Q: What does optB86b-vdW give for a bilayer of PtSSe (S-Pt-Se from the bottom) on HfS2 in AbC AcB stacking (sites lettered from the bottom, anions in capitals, strained to a common lattice) (remark: not checked against measurements)?
A: The electrostatic potential difference (vacuum above minus vacuum below) is 640.4 mV, the interlayer shear mode frequency in the rigid-layer approximation is 15.2 cm⁻¹ and the interlayer breathing frequency ω_LB in the rigid-layer model is 30.5 cm⁻¹.

Q: What does HSE06-D3(BJ) on r2SCAN+rVV10 geometries give for a bilayer of PtSSe (S-Pt-Se from the bottom) on PtS2 in AbC CbA stacking (sites lettered from the bottom, anions in capitals, strained to a common lattice) (remark: not checked against measurements)?
A: The electrostatic potential difference (vacuum above minus vacuum below) is 763.4 mV.

Q: What does optB86b-vdW give for a bilayer of GaSe-type Ga2SSe (S-Ga-Ga-Se from the bottom) on PtSe2 in AbC AbbA stacking (sites lettered from the bottom, anions in capitals, strained to a common lattice) (remark: not checked against measurements)?
A: The electrostatic potential difference (vacuum above minus vacuum below) is 390.2 mV, the interlayer shear mode frequency in the rigid-layer approximation is 17.2 cm⁻¹ and the interlayer breathing frequency ω_LB in the rigid-layer model is 23.6 cm⁻¹.

Task: estimate the optB86b-vdW result for a bilayer of ZrSSe (Se-Zr-S from the bottom) on GaSe in AbbA AcB stacking (sites lettered from the bottom, anions in capitals, strained to a common lattice) (remark: not checked against measurements).
Answer: electrostatic potential difference (vacuum above minus vacuum below) -102.6 mV

Q: What does rev-vdW-DF2 give for a bilayer of GaSe-type Ga2SSe (S-Ga-Ga-Se from the bottom) on SnS2 in AbC AbbA stacking (sites lettered from the bottom, anions in capitals, strained to a common lattice) (remark: not checked against measurements)?
A: The electrostatic potential difference (vacuum above minus vacuum below) is 320.5 mV, the interlayer shear mode frequency in the rigid-layer approximation is 18.3 cm⁻¹ and the interlayer breathing frequency ω_LB in the rigid-layer model is 29.4 cm⁻¹.

Q: What does HSE06-D3(BJ) on r2SCAN+rVV10 geometries give for an antiparallel bilayer of H-WTe2 on PtS2 in AbC BaB stacking (sites lettered from the bottom, anions in capitals, strained to a common lattice) (remark: not checked against measurements)?
A: The electrostatic potential difference (vacuum above minus vacuum below) is 146.0 mV.

Q: What does rev-vdW-DF2 give for an antiparallel bilayer of H-WTe2 on SnS2 midway between AbC AcA and AbC BaB stacking (sites lettered from the bottom, anions in capitals, strained to a common lattice) (remark: not checked against measurements; rough, as the gap is nearly or fully closed)?
A: The electrostatic potential difference (vacuum above minus vacuum below) is 371.2 mV.

Q: What does optB86b-vdW give for the HfSSe/SnS2 heterobilayer (HfSSe on top, ordered Se-Hf-S from the bottom) at the midpoint between the AbC AbC and AbC BcA stackings (sites lettered from the bottom, anions in capitals, strained to a common lattice) (remark: not checked against measurements)?
A: The electrostatic potential difference (vacuum above minus vacuum below) is 56.5 mV.

Q: What does rev-vdW-DF2 give for an antiparallel bilayer with MgBr2 over SnSe2 in the intermediate stacking half-way from AbC AcB to AbC BaC (sites lettered from the bottom, anions in capitals, strained to a common lattice) (remark: not checked against measurements)?
A: The electrostatic potential difference (vacuum above minus vacuum below) is 128.9 mV.

Task: estimate the rev-vdW-DF2 result for an antiparallel bilayer of CdI2-type ZnBr2 on SnSe2 in AbC CbA stacking (sites lettered from the bottom, anions in capitals, strained to a common lattice) (remark: not checked against measurements).
Answer: electrostatic potential difference (vacuum above minus vacuum below) 60.0 mV

Task: estimate the HSE06-D3(BJ) on r2SCAN+rVV10 geometries result for ZrSSe(S-Zr-Se)/PtSe2 in AbC AbC stacking, ZrSSe on top and its atoms listed from the bottom (sites lettered from the bottom, anions in capitals, strained to a common lattice) (remark: not checked against measurements).
Answer: electrostatic potential difference (vacuum above minus vacuum below) 23.6 mV

Q: What does optB86b-vdW give for a bilayer of GaSe-type Ga2SeTe (Se-Ga-Ga-Te from the bottom) on ZrSe2 in AbC BaaB stacking (sites lettered from the bottom, anions in capitals, strained to a common lattice) (remark: not checked against measurements; rough, as the gap is nearly or fully closed)?
A: The electrostatic potential difference (vacuum above minus vacuum below) is 376.5 mV, the interlayer shear mode frequency in the rigid-layer approximation is 11.9 cm⁻¹ and the interlayer breathing frequency ω_LB in the rigid-layer model is 26.8 cm⁻¹.